{"formula": "Rh2UO6", "sg": "P-31m", "case": "temperature: 300", "xc": "r2SCAN+rVV10", "largest principal value of the lattice thermal conductivity tensor at 300 K from r²SCAN with van der Waals interactions [W/(m K)]": 41.5, "lowest directional κL at 300 K (r2SCAN, phonon BTE) [W/(m K)]": 6.88, "maximum-to-minimum directional phonon thermal conductivity ratio at 300 K from vdW-corrected r²SCAN": 6.0, "isotope-pure κph at T = 300 K, averaged over directions (BTE, r2SCAN) [W/(m K)]": 29.98, "mean phonon Γ/ω (r2SCAN+vdW, 300 K) [%]": 0.5, "wave-like tunneling fraction of the lattice thermal conductivity at 300 K from the Boltzmann transport equation with r2SCAN [%]": 1}